Crystal  Method  Remark  Static dielectric constant ε_0
non-crystalline aluminum boron sodium germanium oxide (B/(Al+B+Na+Ge) = 0.28, Na/(Al+B+Na+Ge) = 0.14, Ge/(Al+B+Na+Ge) = 0.05)  r2SCAN  a learned potential made the glass  6.87
non-crystalline silicon aluminum oxide (Si₀.₇₇Al₀.₂₃O₁.₈₈₅)  r2SCAN  a learned potential made the glass  4.55
non-crystalline ZrHfSiON (31.2 at.% Zr, 5.4 at.% Hf, 1.9 at.% Si, 30.8 at.% O and 30.8 at.% N)  r2SCAN  a learned potential made the glass  30.5
amorphous Sn72In23Ga5 oxide  r2SCAN  a learned potential made the glass  14.0
amorphous Al51Mg49 oxide  r2SCAN  a learned potential made the glass  9.17
non-crystalline silicon aluminum titanium zirconium oxide (Al/(Si+Al+Ti+Zr) = 0.23, Ti/(Si+Al+Ti+Zr) = 0.22, Zr/(Si+Al+Ti+Zr) = 0.05)  r2SCAN  a learned potential made the glass  6.89
amorphous B46H29C15N10 at 2.484 g/cm³  r2SCAN  a learned potential made the glass  8.29
non-crystalline YON (40.8 at.% Y, 55 at.% O and 4.1 at.% N)  r2SCAN  a learned potential made the glass  18.9
non-crystalline hafnium yttrium silicon zirconium oxide (Y/(Hf+Y+Si+Zr) = 0.25, Si/(Hf+Y+Si+Zr) = 0.24, Zr/(Hf+Y+Si+Zr) = 0.18)  r2SCAN  a learned potential made the glass  14.4
non-crystalline silicon barium zirconium oxide (Ba/(Si+Ba+Zr) = 0.31, Zr/(Si+Ba+Zr) = 0.13)  r2SCAN  a learned potential made the glass  9.79
non-crystalline Te-Si (33 at.% Si, balance Te)  r2SCAN  a learned potential made the glass  10.6
non-crystalline hafnium zinc oxide (Zn/(Hf+Zn) = 0.3)  r2SCAN  a learned potential made the glass  17.3
non-crystalline indium zinc hafnium oxide (Zn/(In+Zn+Hf) = 0.28, Hf/(In+Zn+Hf) = 0.06)  r2SCAN  a learned potential made the glass  16.2
non-crystalline AlSiON (24.4 at.% Al, 14.9 at.% Si, 49.2 at.% O and 11.5 at.% N)  r2SCAN  a learned potential made the glass  8.20
non-crystalline LaHfON (28.2 at.% La, 10.4 at.% Hf, 57.7 at.% O and 3.7 at.% N)  r2SCAN  a learned potential made the glass  24.2
non-crystalline tin aluminum indium oxide (Al/(Sn+Al+In) = 0.27, In/(Sn+Al+In) = 0.1)  r2SCAN  a learned potential made the glass  12.9